{"formula": "C2H7N3Se2", "sg": "No. 2", "xc": "r²SCAN+D3(BJ)", "remark": "doubtful", "hole effective mass (harmonic mean over directions) [mₑ]": 2.763}
{"formula": "KSnTe2", "sg": "I4/mcm", "xc": "r²SCAN+D3(BJ)", "density of electronic states g(E) within roughly 0.2 eV on either side of the Fermi level [states/eV per atom]": 0.290}
{"formula": "ordered In0.5Sc0.5N", "sg": "No. 164", "xc": "PET-OMat-S (machine-learned potential)", "mean atomic volume [Å³/atom]": 14}
{"formula": "PbZn4S3Se2", "sg": "No. 44", "xc": "HSE06 hybrid DFT", "a [Å]": 3.978, "length of lattice vector b [Å]": 4.023, "cell length c [Å]": 29.72, "mass density [g cm⁻³]": 5.048, "nearest-neighbor distance averaged over all atoms [Å]": 2.437}
{"formula": "C28H18N6", "sg": "No. 2", "xc": "rVV10", "theoretical minimum direct band gap [eV]": 0.186}
{"formula": "PbGeSO6", "sg": "No. 149", "xc": "r2SCAN meta-GGA", "mean atomic volume [Å³/atom]": 12}
{"formula": "CdZnGe2As4", "sg": "I-4", "case": "+0.8% uniaxial strain along [001]", "xc": "r2SCAN meta-GGA", "mean atomic volume [Å³/atom]": 24}
{"formula": "ordered Rb0.5K0.5Cu2Cl2I", "sg": "No. 6", "case": "under biaxial strain of +4.5% in the (100) plane, other dimensions fixed", "xc": "DFT (PBEsol)", "CBM effective mass [mₑ]": 0.37}
{"formula": "Mg3Cd2ZnSe6", "sg": "P3m1", "xc": "r2SCAN meta-GGA", "mean atomic volume [Å³/atom]": 27}
{"formula": "BaCaBiBr", "sg": "R-3m", "case": "-4.5% uniaxial strain along [1-100], other dimensions held", "xc": "HSE06 hybrid DFT", "theoretical energy band gap [eV]": 2.3}
{"formula": "Sc5AlGaN7", "sg": "R3m", "case": "-1.5% biaxial strain in the (0001) plane", "xc": "MACE-MPA-0 (machine-learned potential)", "strain-induced change in total energy [meV per atom]": 7.943, "average in-plane normal stress (+ tensile, − compressive) [GPa]": -8.090}
{"formula": "SrCuH4", "sg": "No. 140", "xc": "SevenNet-0 (machine-learned potential)", "formation enthalpy [eV/atom]": -0.1}